amorphous mixed oxide of indium, gallium and zinc in the atomic proportions 5:1:6, In atom (with a share of the trapped electrons; neighbours O at 2.07, 2.11 and 2.14 Å; H at 2.40 Å; nearest metal In at 2.79 Å; 2.09 Å from the defect) at an O vacancy holding one H (charge -1; as H on metal; the missing O was bonded to 2 In and 2 Zn; nearest metals Zn at 2.0 Å, Zn at 2.1 Å, In at 2.1 Å, In at 2.3 Å and In at 3.7 Å)
functional: r²SCAN
remark: a learned potential made the glass; metals trap two of the electrons, and in HSE06 such forms are almost never as stable as charge +1; includes a lasting rearrangement of the glass
sphere-projected s population difference for the same atom (defective minus defect-free): 0.11

N on O's site in amorphous Ga-Zn oxide (Ga:Zn = 1:2), at an O site originally bonded to Zn at 1.95 Å, Zn at 1.97 Å, Zn at 2.00 Å, Zn at 2.02 Å
functional: HSE06
remark: a learned potential made the glass; not checked against measurements, and a related check on crystals missed; a single hole may be bound too weakly; one site in one model
effective correlation energy U: 0.66 eV

aqueous complex formation ([Zn(H₂O)₆]^2+ + C₈H₄O₄^2- = [Zn(C₈H₄O₄)(H₂O)₅] + H₂O), ligand, in any protonation state: phthalate
functional: ωB97M-V/SMD//B3LYP-D4 with no outer waters
remark: this method missed its lab check; the method's mean absolute error on like measurements is 8.1 log units
log10 K_assoc at T = 25 °C: 10.9
standard reaction Gibbs energy at 25 °C: -62.1 kJ/mol

4H-carborundum (P6₃mc), Si-site Ir (Ir(Si)), at the h site of Si, total magnetic moment 0 μ_B for q = +1 and 1 μ_B for q = 0
functional: DD-r2SCAN
mass-weighted atomic displacement between the relaxed +1 and 0 charge states: 0.61 amu^½ Å
maximum ionic displacement between the +1 and 0 charge states: 0.08 Å

gas-phase dissociation BMe(AsH3) → BMe + AsH3
functional: ωB97M-V//ωB97X-D3(BJ)
remark: not checked against measurements; a ground state's spin is unsure
BDE at 0 K: 0.01 eV

amorphous In-Ga-Zn oxide (In:Ga:Zn = 5:1:3), In atom (bonded to 5 O; to 6 O without the defect; 3.23 Å from the defect) at an O vacancy holding two H (charge 0; as two H on metals; the missing O was bonded to 3 In and 1 Ga; nearest metals Ga at 1.9 Å, In at 2.3 Å, In at 2.3 Å, In at 2.4 Å and In at 3.5 Å)
functional: LAK on r2SCAN geometries
remark: such values missed their lab check, which had only other elements; a learned potential made the glass
¹¹⁵In NMR quadrupolar coupling parameter C_Q: -166 MHz

a single Ru adatom at a B step (with a triangular microfacet) of Rh(111)
functional: transition-state theory on RPBE with PBEsol's prefactor
remark: the same calculation in r2SCAN+rVV10 missed its lab check on barriers; the adatom is metastable, as it's lower once it enters or rearranges the surface; functionals disagree on its spin
step-edge diffusion hop rate per path along the lower side of the step at 25 °C: 290 s⁻¹
step-edge diffusion hop rate per path along the lower side of the step at 100 °C: 25000 s⁻¹
step-edge diffusion hop rate per path along the lower side of the step at 250 °C: 4.2e+06 s⁻¹
step-edge diffusion hop rate per path along the lower side of the step at 400 °C: 7.2e+07 s⁻¹

amorphous InGaZnO4, In atom (bonded to 6 O at 2.08 to 2.45 Å), defect-free, quenched sample 7
functional: r2SCAN with semicore states
remark: such values missed their lab check, which had only other elements; a learned potential made the glass
¹¹⁵In NMR quadrupolar coupling parameter C_Q: 341 MHz